Calculated properties

Formula  Space group  Method  Result
plutonium oxide chloride (PuOCl)  R-3m  r2SCAN+rVV10  Pu–O nearest-neighbor distance 2.34 Å; Pu–Cl nearest-neighbor distance 2.86 Å
cubic double perovskite Cs2AgCrBr6  -  r2SCAN+SOC  magnetic anisotropy constant K -0.029 MJ/m³; anisotropy energy E_ani -0.056 meV per magnetic atom
Sr2GaBi4  I4/mmm  r2SCAN+rVV10  average Sr Bader charge 1.36 e; average Ga Bader charge -0.18 e; average Bi Bader charge -0.63 e
CuNBr  P21/c  r2SCAN+rVV10  formation enthalpy -0.21 eV/atom
ScWRu2  P4/mmm  r²SCAN  DOS at the Fermi level (SOC included) 0.75 per eV per atom; spin-orbit-corrected cohesive energy E_coh 6.23 eV/atom
CaMg2In3  P63/mmc  r²SCAN  volume 25.2 Å3/atom
RbNaTiBr6  P312  HSE  computed direct band gap 2.97 eV; bandgap calculated with spin–orbit coupling (SOC) 2.84 eV
Li6Sr3Nb2O11  Pmma  r²SCAN  electron effective mass along [100] 1.9 m₀; conduction-band effective mass along b 2.6 m₀; effective mass of electrons along the crystallographic c axis 5.8 m₀